[r²SCAN+rVV10] C12H12N2O3S [P-1]: electron effective mass = 19.00 m_0